{"formula": "rhombohedral Zr2VI6", "sg": "R-3m", "xc": "r2SCAN+rVV10", "cell volume per atom [Å³/atom]": 31}